First-principles data

LDA gives a Zn atom occupying an In lattice site (site 2 of 3) in Ca-Ag-In compound Ca2AgIn8 (space group P4/mmm) (1 out of 32) a N(E) within ~0.4 eV of EF of 0.443 states/eV per atom.
BEEF-vdW gives a Hg atom occupying a Zn lattice site in Zr-Co-Zn compound ZrCo2Zn (space group P4/mmm) (1 out of 8) a N(E) within ~0.4 eV of EF of 0.361 states/eV per atom.
r2SCAN+D3(BJ) predicts that calcium magnesium platinum germanide (Ca2MgPt4Ge3) (space group C222) has a N(E) within ~0.4 eV of EF of 0.462 states/eV per atom.
LDA gives ScZrCu10 (space group Pmmm) a N(E) within ~0.4 eV of EF of 0.649 states/eV per atom.
PBEsol gives the Ti-Ta-Co-Cu compound TiTaCo3Cu (space group R3m) a N(E) within ~0.4 eV of EF of 1.339 states/eV per atom.
optB88-vdW gives niobium zinc silicide (Nb4ZnSi) (space group P4/mcc) a N(E) within ~0.4 eV of EF of 0.736 states/eV per atom.
HSE06 gives a neutral S vacancy defect in platinum rhodium sulfide (PtRh2S4) (space group I41/amd) (supercell size: 28 atoms) a N(E) within ~0.4 eV of EF of 0.419 states/eV per atom.
PBEsol predicts that a neutral Sr-on-Ba antisite in ordered Ba0.75Sr0.25Au (space group Im-3m) (supercell size: 32 atoms) has a N(E) within ~0.4 eV of EF of 0.704 states/eV per atom.
r2SCAN+SOC gives platinum aluminum silicide (PtAl4Si) (space group R-3m) a N(E) within ~0.4 eV of EF of 0.308 states/eV per atom.
HSE06 predicts that a neutral Ta vacancy defect in zirconium tantalum nitride (Zr4TaN4) (space group I4/m) (supercell size: 36 atoms) has a N(E) within ~0.4 eV of EF of 0.255 states/eV per atom.
r2SCAN gives the Ta-Ti-Pt-Al compound TaTiPtAl3 (space group P63mc) a N(E) within ~0.4 eV of EF of 0.641 states/eV per atom and an E_mix (ref. Ta2PtAl3 and Ti2PtAl3, both P63/mmc) of 30.35 meV/atom.
PBEsol gives a Ga atom occupying a Fe lattice site in tetragonal Fe2B (space group I4/mcm) (1 out of 16) a N(E) within ~0.4 eV of EF of 0.865 states/eV per atom, a spin polarization P close to the Fermi level of -9.68 %, a net spin magnetic moment per cell of 23.22 μB and a largest local magnetic moment (spin contribution) of 1.725 μB.